First-principles data

LiCuS [P4₂/mmc], (101) surface plane, 12.7 Å thick film by PBEsol → CBM depth below vacuum 2.67 eV